DFT results

Q: What does r2SCAN+U and HSE06 give for Li₂MnF₅ (space group C2/c)?
A: The electronic permittivity is 2.21, the ionic permittivity is 5.48, the refractive index is 1.49, the birefringence is 0.054, the reflectance below the gap is 0.038 and the electronic polarisability is 5.74 Å³ per formula unit.

Q: What does DFT-HSE06 give for SrV₂O₆ (space group C2/c)?
A: The electronic permittivity is 2.98, the refractive index is 1.73, the birefringence is 0.163, the reflectance below the gap is 0.071 and the electronic polarisability is 15.1 Å³ per formula unit.

Task: estimate the DFT-HSE06 result for CuAu-ordered Ga₂SbAs (space group P-4m2).
Answer: electronic permittivity 12.7, refractive index 3.56, birefringence 0.031, reflectance below the gap 0.315 and electronic polarisability 19.3 Å³ per formula unit

Task: estimate the DFT-HSE06 result for BaBi2F12 (space group P-1).
Answer: electronic permittivity 2.43, refractive index 1.56, birefringence 0.032, reflectance below the gap 0.048 and electronic polarisability 16.6 Å³ per formula unit

Q: What does r2SCAN and r2SCAN+rVV10 give for As₂S₃O₁₂ (space group P2₁/c)?
A: The electronic permittivity is 2.85, the ionic permittivity is 4.71, the refractive index is 1.69, the birefringence is 0.108, the reflectance below the gap is 0.065 and the electronic polarisability is 21.1 Å³ per formula unit.

Task: estimate the DFT-r2SCAN result for Tm₆UO₁₂ (space group R-3).
Answer: electronic permittivity 4.15, ionic permittivity 10.6, refractive index 2.04, birefringence 0.057, reflectance below the gap 0.117 and electronic polarisability 31.1 Å³ per formula unit

Task: estimate the DFT-HSE06 result for BaSn₃Te₄ (space group Cmmm).
Answer: electronic permittivity 20.1, refractive index 4.48, birefringence 0.162, reflectance below the gap 0.403 and electronic polarisability 57.4 Å³ per formula unit

Task: estimate the DFT-r2SCAN result for RhAsS (space group Pca2₁).
Answer: electronic permittivity 16.3, ionic permittivity 3.29, refractive index 4.04, birefringence 0.046, reflectance below the gap 0.364 and electronic polarisability 9.78 Å³ per formula unit

Task: estimate the DFT-HSE06 result for CdI2-type CoO₂.
Answer: electronic permittivity 8.28, refractive index 2.88, birefringence 1.462, reflectance below the gap 0.235 and electronic polarisability 5.00 Å³ per formula unit

Task: estimate the DFT-r2SCAN result for Ba₃GeO₅ (space group P4/ncc).
Answer: electronic permittivity 3.65, ionic permittivity 15.4, refractive index 1.91, birefringence 0.015, reflectance below the gap 0.098 and electronic polarisability 17.6 Å³ per formula unit
Experiment gives Ba3GeO5 (tetragonal) a refractive index of 1.9 (at 589 nm, least principal value).

Task: estimate the DFT-r2SCAN result for BaLu₂O₄ (space group Pnma).
Answer: electronic permittivity 4.11, ionic permittivity 13.3, refractive index 2.03, birefringence 0.032, reflectance below the gap 0.115 and electronic polarisability 12.6 Å³ per formula unit

Task: estimate the DFT-HSE06 result for Gd₂Hf₂O₇ (space group Fd-3m).
Answer: electronic permittivity 4.06, refractive index 2.01, birefringence 0.000, reflectance below the gap 0.113 and electronic polarisability 17.6 Å³ per formula unit

Q: What does DFT-HSE06 give for Y₄N₂S₃ (space group C2/m)?
A: The electronic permittivity is 5.53, the refractive index is 2.35, the birefringence is 0.070, the reflectance below the gap is 0.163 and the electronic polarisability is 27.5 Å³ per formula unit.

Q: What does DFT-HSE06 give for Zn2SeS (space group R3m)?
A: The electronic permittivity is 5.59, the refractive index is 2.36, the birefringence is 0.006, the reflectance below the gap is 0.164 and the electronic polarisability is 12.2 Å³ per formula unit.

Q: What does DFT-HSE06 give for P (space group P2/m)?
A: The electronic permittivity is 10.8, the refractive index is 3.28, the birefringence is 0.844, the reflectance below the gap is 0.284 and the electronic polarisability is 3.69 Å³ per formula unit.
Experiment gives P (black phosphorus, Cmce) a size of the birefringence of 0.245 (at 520 nm). Experiment gives P (white, I-43m) a refractive index of 2.144 (at 589 nm, 298 K).

Task: estimate the r2SCAN+U and HSE06 result for MgV₄O₉ (space group P4/n).
Answer: electronic permittivity 3.84, ionic permittivity 6.13, refractive index 1.96, birefringence 0.032, reflectance below the gap 0.105 and electronic polarisability 18.7 Å³ per formula unit

Q: What does DFT-HSE06 give for InGaCl₄ (space group Pnma)?
A: The electronic permittivity is 3.22, the refractive index is 1.79, the birefringence is 0.049, the reflectance below the gap is 0.081 and the electronic polarisability is 17.3 Å³ per formula unit.

Q: What does DFT-HSE06 give for CaZrO₃ (space group R3c)?
A: The electronic permittivity is 3.90, the refractive index is 1.97, the birefringence is 0.036, the reflectance below the gap is 0.107 and the electronic polarisability is 7.77 Å³ per formula unit.
Experimentally, CaZrO3 (orthorhombic perovskite, Pnma) has a refractive index of 2.06 (at 589 nm, greatest principal value).

Task: estimate the DFT-r2SCAN result for BiCuW₂O₈ (space group P-1).
Answer: electronic permittivity 6.02, ionic permittivity 37.6, refractive index 2.45, birefringence 0.377, reflectance below the gap 0.177 and electronic polarisability 23.9 Å³ per formula unit

Q: What does DFT-r2SCAN give for HfRhBi (space group F-43m)?
A: The electronic permittivity is 18.5, the ionic permittivity is 6.36, the refractive index is 4.30, the birefringence is 0.000, the reflectance below the gap is 0.387 and the electronic polarisability is 13.2 Å³ per formula unit.

Q: What does DFT-HSE06 give for FeCl₂ (space group C2/m)?
A: The electronic permittivity is 3.36, the refractive index is 1.83, the birefringence is 0.197, the reflectance below the gap is 0.086 and the electronic polarisability is 6.79 Å³ per formula unit.
In the lab, FeCl2 (lawrencite, R-3m) shows a refractive index of 1.57 (at 589 nm).

Q: What does DFT-r2SCAN give for Bi₂MoO₆ (space group Cmce) (remark: has imaginary modes)?
A: The electronic permittivity is 8.02, the refractive index is 2.83, the birefringence is 0.284, the reflectance below the gap is 0.228, the electronic polarisability is 20.1 Å³ per formula unit and the highest polar longitudinal frequency is 762 cm-1.

Task: estimate the DFT-HSE06 result for MoO₃ (space group Pc).
Answer: electronic permittivity 5.04, refractive index 2.24, birefringence 0.526, reflectance below the gap 0.147 and electronic polarisability 6.93 Å³ per formula unit
Experiment gives MoO3 (Pnma) an electronic permittivity of 5.7 and a refractive index of 2.3.

Q: What does DFT-HSE06 give for Zn2ScSbO6 (space group R3)?
A: The electronic permittivity is 3.96, the refractive index is 1.99, the birefringence is 0.030, the reflectance below the gap is 0.109 and the electronic polarisability is 13.1 Å³ per formula unit.